We ran r2SCAN+rVV10 on anatase TiO2 with 3 B for Ti and 1 interstitial B in 12 formula units (lowest arrangement found, stress-free, space group P1) (remark: not checked against measurements) and found that its average bond length at the Ti sites is 1.916 Å, its ECoN(Ti) is 5.3, its average bond length at the B sites is 1.391 Å and its ECoN(B) is 3.2.

We ran r2SCAN+rVV10 on α-PbO2-type TiO2 with 4 V for Ti and 1 Ti vacancy in 16 formula units (lowest-energy config. found, stress σ = 0, s.g. C2) (remark: not checked against measurements; the α-PbO2-type cell's phonons weren't tested) and found that its average bond length at the Ti sites is 1.934 Å, its ECoN(Ti) is 5.4, its average bond length at the V sites is 1.767 Å and its ECoN(V) is 4.

We ran r2SCAN+rVV10 on zinc- and fluorine-doped TiO2 anatase (1 Zn in place of titanium and 2 F in place of oxygen in 16 formula units) (lowest in energy of the arrangements tried, relaxed to σij = 0, P-4m2 space group) (remark: not checked against measurements) and found that its average bond length at the Ti sites is 1.941 Å, its d_min of Ti bonds is 1.826 Å, its ECoN(Ti) is 5.9, its maximum displacement of titanium atoms from their ideal sites is 0.09 Å, its average bond length at the Zn sites is 2.039 Å and its d_min of Zn bonds is 1.997 Å.